Simulation summary

Crystal & Symmetry & System & Theory & Remark & Result \\
\hline
(100)-oriented CaTi2Ir2 surface & I4/mmm, no. 139 & 8.4 Å film & HSEsol+SOC & doubtful: it includes the strain energy of another functional's geometry & surface energy 1.83 J/m² \\
In6Ga2Te5SeS2 & Cm, no. 8 & - & HSE06+D3(BJ) & doubtful: it includes the strain energy of another functional's geometry & energy of mixing from In3GaSe3S and In3GaTe3S in the R3m structure 14.87 meV/atom \\
Li2TeF6 & P-31m & (11-20) surface, 10.1 Å film & GGA-PBEsol & - & electron affinity 3.07 eV \\
Cs2LiIrBr6 & P-3m1, no. 164 & bromine-site tellurium, 1 in 18 & PET-OMat-S (machine-learned potential) & - & substitution energy 1.98 eV \\
SrMgPt2Sn & I-4m2 & (100) surface, 8.7 Å film & r²SCAN & - & computed band gap 0.00 eV \\
In2GeSiO7 & Cm, no. 8 & neutral germanium-site vacancy, 44-atom cell, from the pure elements & r²SCAN & - & formation energy 11.94 eV \\
InAlNSb & P3m1, no. 156 & neutral nitrogen-site vacancy (next to 1 Al), 32-atom cell & LDA & - & density of states within about 0.4 eV of the Fermi level 0.222 states/eV per atom \\
TiAl3Cu12 & Fmm2, no. 42 & - & PET-MAD-S 1.6 (machine-learned potential) & - & volume 12.2 Å³ per atom \\
LaBSiO5 & P31, no. 144 & neutral silicon self-interstitial, 24-atom cell, from the pure elements & SevenNet-l3i5 (machine-learned potential) & - & formation energy 4.82 eV \\
W2NiB2 & Immm & - & MACE-MPA-0 (machine-learned potential) & - & volume 10.4 Å³ per atom \\
(110)-oriented Y2ZrAs3 surface & I4/mmm, no. 139 & 11.2 Å film & GGA-PBEsol & - & work function 3.67 eV \\
(010)-oriented wolframite-type magnesium molybdate surface & - & 17.1 Å film & HISS & - & electron affinity 3.70 eV \\